Computed values

| Formula | Symmetry | Theory | Volume [Å³/atom] |
|---|---|---|---|
| ordered CdS0.5Se0.5 | Pmc21 | Stillinger-Weber (force field) | 26.2 |
| ZrTe2 | C2/m | MACE-MPA-0 (machine-learned potential) | 32.9 |